Crystal & Space group & Method & Result \\
\hline
BaRh4Bi12 & Im-3 & r2SCAN+rVV10 & bare intraband plasma frequency ħω_p 2.25 eV; lowest bulk plasmon energy 13.11 eV; plasmonic quality factor −ε1/ε2 at 633 nm 0.01; αs (opaque sample) 40 %; luminous transmittance T_lum for a 10 nm thin film 15 %; average interband dielectric loss factor ε″ over the 800–2500 nm band 33 \\
FeIrAl2 & P4/mmm & DFT-r2SCAN & bare intraband plasma frequency ħω_p 3.25 eV; lowest principal unscreened plasma frequency 3.06 eV; lowest bulk plasmon energy 22.02 eV; plasmonic quality factor −ε1/ε2 at 633 nm 0.00; αs (opaque sample) 49 %; luminous transmittance T_lum for a 10 nm thin film 30 % \\
Cu2InGa3 & P-4m2 & DFT-r2SCAN & bare intraband plasma frequency ħω_p 8.48 eV; lowest principal unscreened plasma frequency 8.35 eV; lowest bulk plasmon energy 13.65 eV; plasmonic quality factor −ε1/ε2 at 633 nm 0.15; αs (opaque sample) 21 %; luminous transmittance T_lum for a 10 nm thin film 11 % \\
Y5ScAs6 & C2/m & DFT-r2SCAN & bare intraband plasma frequency ħω_p 1.89 eV; lowest bulk plasmon energy 16.33 eV; αs (opaque sample) 62 %; luminous transmittance T_lum for a 10 nm thin film 38 %; hyperbolic bandwidth 0.00 eV; average interband dielectric loss factor ε″ over the 800–2500 nm band 6.2 \\
Y4BiAsTe2 & P2/m & r2SCAN+rVV10 & bare intraband plasma frequency ħω_p 3.71 eV; lowest principal unscreened plasma frequency 3.37 eV; lowest bulk plasmon energy 1.37 eV; width of the transparent window on the high-energy side of the plasmon 0.00 eV; αs (opaque sample) 62 %; luminous transmittance T_lum for a 10 nm thin film 52 % \\
Y5Ni2Au2 & Cmce & DFT-r2SCAN & bare intraband plasma frequency ħω_p 2.10 eV; lowest principal unscreened plasma frequency 1.70 eV; lowest bulk plasmon energy 12.23 eV; plasmonic quality factor −ε1/ε2 at 633 nm 0.11; αs (opaque sample) 42 %; luminous transmittance T_lum for a 10 nm thin film 28 % \\
V2Rh3Pt3 & P-6m2 & DFT-r2SCAN & bare intraband plasma frequency ħω_p 3.68 eV; lowest principal unscreened plasma frequency 3.56 eV; αs (opaque sample) 32 %; luminous transmittance T_lum for a 10 nm thin film 6 %; hyperbolic bandwidth 0.00 eV; average interband dielectric loss factor ε″ over the 800–2500 nm band 55 \\
ScMg2Pd2Zn & Pmc21 & DFT-r2SCAN & bare intraband plasma frequency ħω_p 4.62 eV; lowest principal unscreened plasma frequency 4.27 eV; lowest bulk plasmon energy 10.89 eV; plasmonic quality factor −ε1/ε2 at 633 nm 0.76; αs (opaque sample) 31 %; luminous transmittance T_lum for a 10 nm thin film 30 % \\